First-principles data

W2Al (I4/mcm) / DFT-PBEsol / elastic constant C33: 410.5 GPa / elastic constant C44: 122.9 GPa / Drude plasma energy (mean over directions): 3.737 eV / Drude plasma energy (in the basal plane): 2.999 eV / Drude plasma energy (along c): 4.890 eV / resistivity times mean free path, ρλ (mean over directions): 14.54 10⁻¹⁶ Ω m²
CoCuAg8 (Cmmm) / PBEsol+SOC (remark: not the ground state) / magnetic moment: 0.14 μB per atom
W2VSi6 (C222) / DFT (r2SCAN) / formation energy: -0.33 eV per atom
ScAgCd2 (Fm-3m), biaxially strained by +1.6% in the (111) plane, cell otherwise fixed / hybrid DFT (HSE06) (remark: without LO-TO splitting) / highest zone-center phonon: 202 cm⁻¹
LiSrCuF6 (P312), +1.5% uniaxial strain along [1-100] / hybrid DFT (HSE06) / volume: 13.3 Å³ per atom
CuAl3As2Se2 (P-4m2) / N12-SX / calculated band gap: 2.06 eV
Ru2Al3 (I4/mmm) / PET-OMat-S (machine-learned potential) (remark: without LO-TO splitting) / highest zone-center phonon: 386 cm⁻¹
MgAl2F8 (C2/m) / HSE06+D3(BJ) / volume: 14.4 Å³ per atom